First-principles data

PBEsol on rescaled r2SCAN geometries run on palladium monosilicide in Pnma, No. 62, free-standing wire, 0.73 nm across and running along [100],, 16 atoms per unit cell, composition Pd8Si8 (remark: partly reconstructed from the ideal cut) finished: g(E_F), electronic density of states per atom at the Fermi level = 0.538 states/(eV atom)
binary-encounter-Bethe (BEB) theory on G0W0 levels//ωB97X-D3(BJ) run on gaseous SiCl3Br, name: bromotrichlorosilane (remark: not checked against measurements) finished: Maxwell-averaged electron ionisation rate coefficient ⟨σv⟩ at T_e = 2 eV = 2.6e-16 m³/s, Maxwell-averaged electron ionisation rate coefficient ⟨σv⟩ at T_e = 3 eV = 2.7e-15 m³/s, Maxwell-averaged electron ionisation rate coefficient ⟨σv⟩ at T_e = 5 eV = 2.1e-14 m³/s, Maxwell-averaged electron ionisation rate coefficient ⟨σv⟩ at T_e = 10 eV = 1.1e-13 m³/s
LAK on r2SCAN geometries run on a-In-Zn-O (cation ratio In:Zn = 1:5), O atom (bonded to 1 In and 3 Zn; 3.64 Å from the defect) at an O vacancy (charge +2; the missing O was bonded to 4 Zn; nearest metals Zn at 2.1 Å, Zn at 2.4 Å, Zn at 2.5 Å, Zn at 3.1 Å and Zn at 3.2 Å) (remark: such values missed their lab check; a learned potential made the glass; includes a lasting rearrangement of the glass) finished: ¹⁷O quadrupole coupling constant (C_Q) = -2.29 MHz
dielectric-dependent range-separated hybrid r2SCAN run on substrate-free 1L 2H-MoTe2 with one Zr adatom (remark: the same atoms are lower as another defect; such values missed their lab check) finished: (0/-1) defect level above the top of the valence band = 1.56 eV, (0/-1) defect level below the bottom of the conduction band = 0.34 eV, absolute (0/-1) transition level (vacuum level = 0) = -3.84 eV
PBEsol ΔSCF on r2SCAN+rVV10 geometries run on non-crystalline HfO2 carrying 6.7 fluorine atoms per nm² of surface, F atom (bonded to Hf of the surface) of intact adsorbed ClF3, surface concentration Γ = 0.84 nm⁻² (remark: its lab check passed, but had no case like this; one small patch, and a learned potential made the glass; the surface is metastable, as it has a lower form; partly dissociated, with a bond stretched by over 18%; at best metastable, as a reacted form is lower) finished: F 1s binding energy (referenced to the vacuum level of the adsorbate-free surface, calibrated to one measured line) = 689.70 eV
DD-RSH-CAM + a hydrogenic model with r2SCAN's band mass run on clausthalite (lead selenide), Bi_Pb center (remark: spin-orbit coupling matters here, and is left out; this method missed its lab check) finished: (+1/0) defect level above the top of the valence band = 0.54 eV, (+1/0) defect level below the bottom of the conduction band = 0.00 eV
r2SCAN on r2SCAN+rVV10 geometries run on bare β-Ga2O3(010), surface Ga atom (bonded to 3 O, and to Cl of the adsorbate; 0.1 Å below the adsorbate-free surface's top heavy atom; Ga-O 1.76 to 1.87 Å, Ga-adsorbate Cl 2.36 Å) beside reacted SiMe3Cl (split into C3H9Si (on O) and Cl (on Ga)), coverage 0.73 per nm² (remark: the surface is metastable, as it has a lower form; other products may be lower) finished: ground-state q_Bader(Ga) = 1.83 e, Bader charge of Ga with the core hole (hole charge included) = 2.19 e
r2SCAN run on 3C-SiC in F-43m, W on Si's site, neutral, 2 unpaired electrons finished: W off-site displacement Δr = 0.00 Å
r2SCAN on PBEsol geometries run on titanium disilicide in Fddd, No. 70, random distribution of Ta on the Ti sublattice, 2.9 defects per 100 lattice sites, i.e. 9% of the Ti sublattice finished: g(E_F), electronic density of states per atom at the Fermi level = 0.32 states/(eV atom)
LAK with a full core hole on r2SCAN geometries run on low-density amorphous InGaZnO4 (5.24 g/cm³), O atom (neighbours Ga at 1.85 Å (which has 4 O), Zn at 1.95 Å (4 O), In at 2.01 Å (5 O)), quenched sample no. 6, free of defects, convolved with a 1 eV broadening function, energies calibrated on the observed peak of ZnO (remark: such values missed their lab check; a learned potential made the glass) finished: photon energy at which the O K-edge absorption cross section first reaches 0.25 Mb = 531.78 eV, O K-edge XAS centroid (528–548 eV) = 538.50 eV, O K-edge XAS peak position (1st of 3 peaks) = 534.4 eV, O K-edge XAS peak position (peak 2 of 3) = 537.0 eV, O K-edge XAS peak energy E_peak (3rd of 3) = 543.1 eV
r2SCAN run on normal spinel magnesium aluminate, Ir_Mg center finished: minimum Ir–O interatomic distance in charge state 0 = 2.08 Å, displacement of Ir from the lattice site in charge state 0 = 0.00 Å, minimum Ir–O interatomic distance in charge state -2 = 1.92 Å, displacement of Ir from the lattice site in charge state -2 = 0.81 Å, minimum Ir–O interatomic distance in charge state -3 = 1.97 Å, displacement of Ir from the lattice site in charge state -3 = 0.82 Å
LAK on r2SCAN geometries run on amorphous In-Ga-Zn oxide (In:Ga:Zn = 1:1:4), O atom (bonded to 1 In and 3 Zn; 2.59 Å from the defect) at interstitial H (charge -1; as a hydroxyl; nearest metals Zn at 2.3 Å, Zn at 2.7 Å, Zn at 2.7 Å, Ga at 2.8 Å and In at 2.8 Å) (remark: such values missed their lab check; a learned potential made the glass; metals trap two of the electrons, and in HSE06 such forms are almost never as stable as charge +1; includes a lasting rearrangement of the glass) finished: ¹⁷O quadrupole coupling constant (C_Q) = 3.69 MHz
LAK on r2SCAN geometries run on amorphous multicomponent oxide with In, Ga and Zn cations in a mole ratio of 1:4:1, O atom (of a hydroxyl; neighbours Zn at 1.90 Å (which has 4 O), Zn at 1.95 Å (4 O), Ga at 2.26 Å (5 O); H at 1.005 Å; 1.01 Å from the defect) at interstitial H (charge +1; as a hydroxyl; nearest metals Ga at 2.3 Å, Zn at 2.4 Å, Zn at 2.4 Å, Ga at 2.7 Å and Ga at 3.0 Å) (remark: such values missed their lab check; a learned potential made the glass) finished: ¹⁷O quadrupole coupling constant (C_Q) = -4.37 MHz, quadrupolar asymmetry = 0.44
ωB97M-V/SMD//B3LYP-D4 with no outer waters run on aqueous conversion of [Cu(NH3)5(H2O)]³⁺ (octahedral, triplet) to [Cu(NH3)5(H2O)]³⁺ (octahedral, singlet) (remark: not checked against measurements) finished: ΔG° at 25 °C = 5.7 kJ/mol
LAK on r2SCAN geometries run on a-In-Zn-O (cation ratio In:Zn = 1:2), O atom (bonded to 2 In and 1 Zn; 2.58 Å from the defect) at interstitial H (charge -1; as H on metal; nearest metals Zn at 1.7 Å, Zn at 2.0 Å, In at 2.0 Å, In at 2.8 Å and Zn at 3.3 Å) (remark: such values missed their lab check; a learned potential made the glass; it may ionize in a larger cell; usually not the lowest form at this charge) finished: ¹⁷O quadrupole coupling constant (C_Q) = 3.66 MHz
r2SCAN run on amorphous multicomponent oxide with In, Ga and Zn cations in a mole ratio of 3:2:1, Zn atom (bonded to 4 O; 3.47 Å from the defect) at interstitial H (charge +1; as a hydroxyl; nearest metals In at 2.4 Å, In at 2.6 Å, Ga at 3.0 Å, In at 3.1 Å and In at 3.3 Å) (remark: such values missed their lab check; a learned potential made the glass) finished: C_Q (e²qQ/h) of ⁶⁷Zn = -22.4 MHz, quadrupolar asymmetry = 0.30
r2SCAN molecular dynamics run on (0001)-oriented ruthenium with 15.9 × 10¹⁴ oxygen atoms/cm² added to its bare surface, recoil ejection of O from the surface, T = 0 K, cell area A = 0.76 nm², outward recoil ⊥ surface, outermost O bound to 3 substrate Ru atoms (remark: this method missed its lab check on differences between elements' cohesive energies) finished: minimum recoil kinetic energy needed to escape the surface = 4.76 eV, ratio of the threshold recoil energy T_th to the fixed-atom removal energy E_rem = 1.04
r2SCAN+rVV10 run on polar orthorhombic (Pca21) HfO2 with Y on 12.5% of the cation sites and Mo on 6.25% of the cation sites, stress-free, one quasi-random Hf26Y4Mo2O64 cell, single domain, axis 1 the long one and 3 along the polarization as counted from fluorite (remark: not checked against measurements) finished: C44 = 87 GPa, C55 = 77 GPa, C66 = 116 GPa
HISS run on cubic Sc2O3 in Ia-3, vacancy of Sc, on the Sc site with 6 O neighbours at a mean 2.12 Å, net spin 0 μB at charge +1 and 1 μB at charge 0 (remark: the spin is unsure; may be a broken-symmetry spin state; from an extrapolated curve; such barriers missed their lab check, and real ones can be far lower) finished: classical barrier for hole capture at charge state 0 (configuration-coordinate diagram) = 0.00 eV
ωB97M-V/SMD//B3LYP-D4 run on the first transition state in the aqueous cleavage of the Si-Si bond of SiF3-SiH2OH (a cluster model of silicon) by water, 3 further explicit waters, in pure water, associative path; at this point: Si-O forms and H transfer finished: bond order (Wiberg) of the Si–Si linkage to the departing fragment = 0.86, q_IAO(central Si) = 1.61 e, charge of the departing Si atom in the intrinsic atomic orbital basis = 0.77 e, WBI of the forming Si–O bond = 0.45
DD-PBE0 on HSE06 geometries run on wurtzite aluminum nitride in P63mc, No. 186, Co_Al center, charge 0, spin 2, about Cs symmetry, nucleus: Al with 4 N at 1.88 to 1.90 Å, 3.12 Å from the atom with the most spin, mean of 2 alike (remark: the isotropic part lacks core polarization) finished: ²⁷Al isotropic hyperfine coupling constant = 1.36 MHz, axial part b of the aluminum-27 hyperfine interaction (A∥ = A_iso + 2b) = 0.65 MHz
rev-vdW-DF2 run on bare monoclinic ZrO2(001), ordered monolayer of the alcohol C12H26O (R-OH → RO* + H*, R = dodecyl, H* on a surface anion), 2.48 molecules per nm², 2 per cell (remark: this kind of calculation missed its lab check; such tilts were far too large; includes a rearrangement of the surface) finished: mean chain tilt from the substrate normal = 64.5 deg
r2SCAN on r2SCAN+rVV10 geometries run on H-terminated Si(100)-(2×1) (one H per dimer atom), adsorbed product of the step Si-H* + VOCl3 → Si-VOCl2* + HCl, surface concentration Γ = 0.85 nm⁻² (remark: the product may have lower forms) finished: vacuum-level shift upon adsorption (vs. the adsorbate-free surface) = 0.27 eV
rev-vdW-DF2 run on adlayer of acac on Al/Cu-terminated θ-CuAl2(101), 1.41 nm² cell, acac: acetylacetonate finished: surface work function at 2.8 adsorbates/nm² = 2.55 eV, q_Bader per adsorbate (average, 2.8 nm⁻²) = -1.13 e, surface work function at 3.6 adsorbates/nm² = 2.41 eV, q_Bader per adsorbate (average, 3.6 nm⁻²) = -1.22 e